Computed values

Sc4PtAg3 (P4/mmm) | HSE (remark: without LO-TO splitting) | highest optical phonon frequency at Γ: 263 cm-1
SnGe3S2Se2 (R3m), at 1.5 gigapascals | PET-OMAD-S (machine-learned potential) (remark: without LO-TO splitting) | highest optical phonon frequency at Γ: 248 cm-1